First-principles data

Crystal; Space group; Method; Result
ScRu2Ge; P4/mmm; r²SCAN; "Drude plasma energy ħΩ_p 5.08 eV; rms band velocity at the Fermi level 5.74 ×10⁵ m/s; electrical resistivity times electron MFP 11.5 ×10⁻¹⁶ Ω m²; minimum unscreened plasma frequency 4.92 eV; max. plasma freq. 5.38 eV; electrical resistivity times electron mean free path (ρ·λ) for transport along the best axis 10.1 ×10⁻¹⁶ Ω m²"
MgZrAgIn; Pmmm; r²SCAN; "Drude plasma energy ħΩ_p 4.21 eV; rms band velocity at the Fermi level 5.11 ×10⁵ m/s; electrical resistivity times electron MFP 15.4 ×10⁻¹⁶ Ω m²; minimum unscreened plasma frequency 3.43 eV; max. plasma freq. 4.95 eV; electrical resistivity times electron mean free path (ρ·λ) for transport along the best axis 11.9 ×10⁻¹⁶ Ω m²"
Li2SrSbH; Cmcm; r²SCAN; average volume per atom 20 Å^3/atom
InGa3Sn3; P63/m; r²SCAN; "gallium 4p occupation number per atom 1.8; occupied Ga 4p band center relative to the Fermi level -4.39 eV; tin 5s occupation number per atom 1.6; occupied Sn 5s band center relative to the Fermi level -6.42 eV; tin 5p occupation number per atom 2.2; occupied Sn 5p band center relative to the Fermi level -3.24 eV"
W3Rh2Ir3; Immm; r²SCAN; heat of formation -0.3 eV/atom
CuAl(SO4)2; C2/m; r²SCAN; r2SCAN gap without SOC 3.25 eV
Hf2ZnAl3; P63/mmc; r²SCAN; "interband part of Im ε(ω) at a photon energy of 0.5 eV 45; interband part of Im ε(ω) at a photon energy of 0.75 eV 47; interband part of Im ε(ω) at a photon energy of 1 eV 30; interband part of Im ε(ω) at a photon energy of 1.25 eV 34; interband part of Im ε(ω) at a photon energy of 1.5 eV 32; interband part of Im ε(ω) at a photon energy of 2 eV 24"
copper magnesium tin sulfide (Cu2MgSnS4); I-42m; GW (G0W0 from r2SCAN); "Z_VBM 0.68; spectral weight of the quasiparticle peak at the CBM 0.75"
KMn(SeO4)2; P-1; HSE06; calculated smallest valence-to-conduction band separation at the same k-point 3.16 eV
Pb2PtF8; C2/m; r²SCAN; "average Bader volume of Pb 21.0 Å3; average Bader volume of Pt 12.3 Å3; average Bader volume of F 15.3 Å3"
Ag3In; C2/m; r²SCAN; "mean atoms-in-molecules (AIM) charge on Ag -0.12 e; mean atoms-in-molecules (AIM) charge on In 0.36 e"
RbGe2VCl8; P-1; r2SCAN+U+rVV10; "effective mass mn* for electrons 12° away from [1−10] 6.9 m_0; effective mass mn* for electrons 4° away from [111] 10 m_0; effective mass mn* for electrons 21° away from [11−1] 30 m_0"